Simulation summary

Compound & Theory & Result \\
\hline
Ir Σ9(114) grain boundary with vacancies at both the loose site and the tight site & PET-MAD (a learned potential) & segregation energy per defect -0.166 eV; specific grain-boundary energy 2.96 J m-2; GB excess volume 0.870 Å \\
Σ = 5 (310) tungsten grain boundary with sulfur segregated to the tight substitutional site & PET-MAD (a learned potential) & segregation energy per defect -3.14 eV; GB excess volume 1.03 Å \\
Σ3(112) grain boundary in Cu, second form, with C in hole 1 and C in hole 3 & PET-MAD (a learned potential) & segregation energy per defect -0.619 eV; specific grain-boundary energy 0.411 J m-2; GB excess volume 0.468 Å \\
P substituting for Ge in plane 3 (site 4, 2 Ge and 2 Si neighbors) at the a-Ti$_{0.50}$(Si,Ge)0.50/Si$_{0.5}$Ge$_{0.5}$ interface, sample 1 & PET-MAD (a learned potential, unrelaxed) & energy change on segregation from the bulk 0.112 eV \\
a Σ3(111) grain boundary in Cu with B in hole 1 and Si for its roomy atom & r2SCAN (CP2K, on a learned potential's structure) & resistance-area product 0.7182 fΩ m² \\
a Σ5(310) grain boundary in Cu with S for its roomy atom & LDA (CP2K, on a learned potential's structure) & resistance-area product 0.8124 fΩ m² \\
chemisorbed oxygen on Al(111) with -4.8% lattice strain & BEEF-vdW (VASP, free layers: 2, k points: 12, layers: 4) & O adsorption energy at 1/4 ML coverage -4.20 eV; differential E$_{ad}$ of O (θ from 1/4 to 1/2 ML) -4.16 eV; adsorption energy E$_{ads}$ of the O added between 1/2 and 1 ML -4.36 eV; change in surface work function upon adsorption of 1/4 ML 0.12 eV \\
oxygen on a monolayer of Ir on Ru on Ir(111) at -4.5% strain & r2SCAN (VASP, free layers: 2, k points: 12, layers: 4, spin orbit: False) & O adsorption energy at 1/4 ML coverage -1.31 eV; differential E$_{ad}$ of O (θ from 1/4 to 1/2 ML) -0.886 eV; change in surface work function upon adsorption of 1/4 ML 0.35 eV; perpendicular stretch frequency ν$_⊥$ of O adatoms at 1/4 ML 548 cm⁻¹ \\
oxygen on the (0001) face of ruthenium after a 20-langmuir dose of O$_2$ at 600 K & kinetic Monte Carlo on r2SCAN (our DFT code) & oxygen coverage 0.39 ML \\
a Σ11(332) grain boundary in Rh & LDA (SIESTA, unrelaxed, basis: double-ζ polarised, mesh ang: 28, transmission mesh ang: 130) & resistance-area product 0.3192 fΩ m² \\
Σ3(111) molybdenum grain boundary with sulfur segregated to interstitial site 1 & DFT (r2SCAN) & segregation energy per defect -2.58 eV; specific grain-boundary energy -0.333 J m-2; GB excess volume 0.936 Å; resistance-area product 1.252 fΩ m² \\
a Σ19(331) grain boundary in Rh with S in hole 1 and N for its roomy atom & DFT (r2SCAN) & segregation energy per defect -0.972 eV; specific grain-boundary energy -0.715 J m-2; GB excess volume 1.60 Å; resistance-area product 0.6889 fΩ m² \\
Ga for Si in plane 1 (site 1, with 1 Ti, 1 Ge and 3 Si as neighbours) at a contact of amorphous Ti0.50(Si,Ge)0.50 on Si0.5Ge0.5, sample 1 & PET-MAD (a learned potential, unrelaxed) & energy change on segregation from the bulk -0.0733 eV \\
B-doped a-Ni$_{0.50}$Si$_{0.50}$/Si contact (sample 1, dopant on Si site 1 in plane 3, with 4 Si neighbors) & HSE06 (our DFT code, unrelaxed) & energy change on segregation from the bulk -0.5 eV; electron injection barrier shift 0.437 eV \\
Cs hopping along Al(for Si⁴⁺)-O-Si⁴⁺ in amorphous SiO2, model A (across 1: Si-O-Si 119°) & r2SCAN (VASP, relaxed) & formation energy with the atom's chemical potential taken in crystalline Si -11.2 eV; final-state energy relative to the initial state of the hop -0.174 eV \\
oxygen on the (110) face of tungsten after a 30-langmuir dose of O$_2$ at 200 K & r2SCAN (VASP) & differential O adsorption energy at the final coverage -3.91 eV; average adsorption energy E$_{ads}$ per oxygen adatom -4.11 eV \\